A neutral Cu vacancy (7-fold site) in CaCu6Sb4 [P3] (33-atom cell, from the pure elements) was studied in PBEsol, where its formation enthalpy equals -0.09 eV.
Within PBEsol, a neutral Te-on-Sr antisite (next to 2 Ge, 3 I and 1 Te) in Sr4GeTeI2 [P2/m] (32-atom cell, from the pure elements) is found to have a formation enthalpy of 0.54 eV.
Within HSE06, a neutral antimony monovacancy in GaGeSb [P-3m1, No. 164] (24-atom cell, from the pure elements) (remark: doubtful: it includes the strain energy of another functional's geometry) is found to have a formation enthalpy of 2.49 eV.
Within MS-PBEl, a neutral cadmium monovacancy in KAgCdS2 [P2/c, No. 13] (30-atom cell, from the pure elements) (remark: doubtful: it includes the strain energy of another functional's geometry) is found to have a formation enthalpy of 2.45 eV.